r2SCAN meta-GGA gives WKN2 (No. 122) a net magnetic moment of 0.0 μB/atom.

r2SCAN meta-GGA predicts that HoNi2Al5 (Immm) (remark: 4f moments left out) has a net magnetic moment of 0.0 μB/atom.

r2SCAN meta-GGA gives IrAgTe4 (No. 10) a net magnetic moment of 0.0 μB/atom.

r2SCAN meta-GGA gives WMoO6 (Amm2) a net magnetic moment of 0.0 μB/atom.

r2SCAN meta-GGA gives V3AlC2 (P63/mmc) a net magnetic moment of 0.0 μB/atom.

r2SCAN meta-GGA gives Tl5Gd3 (No. 63) a net magnetic moment of 0.0 μB/atom.

r2SCAN meta-GGA gives Mg17Ba2 (No. 166) a net magnetic moment of 0.0 μB/atom.

HSE06 hybrid DFT predicts that Pa3MgO8 (No. 221) (remark: the magnetic order is undecided) has a net magnetic moment of 0.0 μB/atom.

r2SCAN meta-GGA predicts that CsCl-type CdLu (No. 221) has a net magnetic moment of 0.0 μB/atom.

r2SCAN+rVV10 gives monoclinic BiLaOS2 a net magnetic moment of 0.0 μB/atom.

r2SCAN+rVV10 predicts that GaS2 (No. 2) has a net magnetic moment of 0.0 μB/atom.

r2SCAN meta-GGA gives MnRu4Ga3 (Im-3m) a net magnetic moment of 0.4 μB/atom.

r2SCAN meta-GGA predicts that Li2NiSi (F-43m) has a net magnetic moment of 0.0 μB/atom.

DFT (PBEsol) gives perovskite-type Rh3DyB (remark: 4f moments left out) a net magnetic moment of 0.0 μB/atom.

r2SCAN+rVV10 predicts that Tb(SeO3)Br (Pnma) (remark: 4f moments left out) has a net magnetic moment of 0.0 μB/atom.

r2SCAN meta-GGA gives YFe5B2 (P4/mmm) (remark: the magnetic order is undecided) a net magnetic moment of 0.3 μB/atom.

r2SCAN meta-GGA gives Ga2In3Co2Hf4 (No. 12) a net magnetic moment of 0.0 μB/atom.

r2SCAN meta-GGA predicts that Ba2IrO4 (I4/mmm) (remark: the magnetic order is undecided) has a net magnetic moment of 0.1 μB/atom.

r2SCANh gives TlAg7Zn16B8O32 (I-42m) a net magnetic moment of 0.0 μB/atom.

HSE06+D3 predicts that ordered ZnTe0.75Se0.25 (No. 215) has a net magnetic moment of 0.0 μB/atom.

r2SCANh gives In8Ga16Al7SbO48 (C2) a net magnetic moment of 0.0 μB/atom.

r2SCAN meta-GGA predicts that Ti2ZrS (No. 63) has a net magnetic moment of 0.0 μB/atom.

r2SCAN meta-GGA gives Ni2Co3Y (No. 191) a net magnetic moment of 1.0 μB/atom.

DFT (PBEsol) gives TiZr5N6 (No. 12) a net magnetic moment of 0.0 μB/atom.

r2SCAN+rVV10 gives CuNd5Te4 (No. 87) (remark: 4f moments left out) a net magnetic moment of 0.0 μB/atom.

r2SCAN meta-GGA gives PdMnTi2Sb2 (No. 160) a net magnetic moment of 0.0 μB/atom.

r2SCAN+rVV10 predicts that RhNiMg4 (No. 97) has a net magnetic moment of 0.0 μB/atom.

vdW-DF-cx predicts that NbHf8Te7Se32 (No. 12) (remark: the magnetic order is undecided) has a net magnetic moment of 0.0 μB/atom.

HSEsol gives clinopyroxene ZnCaGe2O6 a net magnetic moment of 0.0 μB/atom.

r2SCANh predicts that MgGeAs2 (I-42d) has a net magnetic moment of 0.0 μB/atom.

r2SCAN meta-GGA predicts that In2MoO6 (P321) has a net magnetic moment of 0.0 μB/atom.

r2SCAN meta-GGA predicts that FeMn8Sr8Na7H48 (No. 1) (remark: the magnetic order is undecided) has a net magnetic moment of 0.2 μB/atom.